Compound & Symmetry & Functional & Absorption cross section per particle volume (C_abs/V) for a small sphere immersed in water, 400 to 700 nm [μm²/μm³] & Absorption cross section per particle volume (C_abs/V) for a small sphere immersed in water, 700 to 1350 nm [μm²/μm³] \\
\hline
BaPuN2 & P6_3/mmc, hexagonal & r²SCAN & 11 & 4.1 \\
Fe5Ni2Pt & I4/mmm & r²SCAN & 14 & 5.0 \\
Sc5Mg4Al & P4/mmm, tetragonal & r²SCAN & 22 & 6.1 \\
Sr2Zn7 & R-3m, rhombohedral & r²SCAN & 17 & 3.7 \\
Ti6InSb2 & P-62m, hexagonal & r²SCAN & 17 & 4.4 \\
La7Co2Ag2 & Imm2, orthorhombic & r²SCAN & 18 & 4.5 \\
ScFePH & P4/nmm, tetragonal & r²SCAN & 19 & 4.9 \\
Ni3Zn2Al & P4/mmm, tetragonal & r²SCAN & 26 & 6.1 \\
Y4Ga2Ge5 & P2/m, monoclinic & r²SCAN & 14 & 4.2 \\
Pd2Pt4Au & C2/m & r²SCAN & 13 & 2.1 \\
CaNiGeSi2 & I4mm, tetragonal & r²SCAN & 12 & 5.2 \\
ZrAgZn10 & Pmmm, orthorhombic & r²SCAN & 9.2 & 5.0 \\
NbPd9Al2 & P4/mmm, tetragonal & r²SCAN & 11 & 2.8 \\
PdTe5 & P2/m & r2SCAN+rVV10 & 13 & 1.9 \\
RhPdSb & P4/nmm & r²SCAN & 16 & 2.7 \\
Sc2MgCBi & P4/mmm, tetragonal & r²SCAN & 11 & 6.4 \\